Computed values

The reaction H(surface) + HBr(g) → Br(surface) + H2(g) on Ge(100)-(2×1):H (one H on each dimer atom) with 4.7 H per nm² replaced by Br (surface unit cell of 1.28 nm²) was studied in r2SCAN+rVV10 (remark: this method missed its lab check on metals), where its mean energy of reaction for building up this coverage from zero equals -0.83 eV and its coverage-averaged reaction energy, 3.1 nm⁻² → this coverage equals -0.76 eV. Within rev-vdW-DF2//r2SCAN+rVV10, the reaction HBr(g) → HBr(surface, split or whole) on surface obtained by adsorbing 10.9 HBr per nm² on the bare (001) face of anatase TiO2 (surface unit cell of 1.28 nm²) (remark: not checked against measurements; a lower structure may exist; a rebuilt layer, which a real surface needn't reach; the starting surface has a lower form) is found to have a mean energy of reaction for building up this coverage from zero of -0.82 eV and a coverage-averaged reaction energy, 7.0 nm⁻² → this coverage of -0.32 eV.